Cs2TeSe2 (Cmc21) by DD-RSH-CAM with spin-orbit coupling -> theoretical band gap 2.06 eV
Ti3Mo2Zn (P-3m1) by DFT (r2SCAN) -> theoretical band gap 0.00 eV
rhombohedral Mg2InSbO6 (R3) by hybrid DFT (HSE06) -> theoretical band gap 4.07 eV
Sr2CuCoO5 (I4mm) by hybrid DFT (HSE06) -> theoretical band gap 0.00 eV